Simulation summary

V_N–H complex near the Si3N4/polar GaN interface, 1.4 Å from the Si3N4/Ga-face GaN(0001) interface (interface 1), on the GaN side by HISS (remark: one site in one model; the passivant doesn't stay bonded at the defect; the defect moves or rebonds away from this site; its depth differs with its charge; the same calculation in HSE06 missed its lab check) -> +2/+1 CTL relative to the GaN VBM 2.35 eV, +1/0 CTL relative to the GaN VBM 2.70 eV, 0/-1 CTL relative to the GaN VBM 3.81 eV, -1/-2 CTL relative to the GaN VBM 3.93 eV
a Ga vacancy near the interface of HfO2 on GaN(0001), 3.5 Å into the GaN from interface 1, the Ga face, (0001), of GaN against HfO2, at a site bonded to 4 N by HISS (remark: one site in one model; a metastable level in HSE06; the same calculation in HSE06 missed its lab check) -> -1/-2 CTL relative to the GaN VBM 2.01 eV
•N≡Ga3 dangling bond with an added F, near the interface of Al2SiO5 on GaN(0001), 1.2 Å from the Al2SiO5/N-face GaN(000-1) interface (interface 2), on the GaN side by HSE06 (remark: one site in one model; a metastable level; a lower structure may be missing; the passivant doesn't stay bonded at the defect; the defect moves or rebonds away from this site; the carrier is trapped on other atoms nearby; its depth differs with its charge; this method missed its lab check) -> +1/-1 CTL relative to the GaN VBM 0.72 eV
V_Ga near the SiO2/GaN interface on the polar faces of GaN, 3.3 Å from the SiO2/Ga-face GaN(0001) interface (interface 1), on the GaN side by HSE06 (remark: one site in one model; a metastable level; the defect moves or rebonds away from this site; a broken-symmetry spin state; this method missed its lab check) -> +2/+1 CTL relative to the GaN VBM 1.12 eV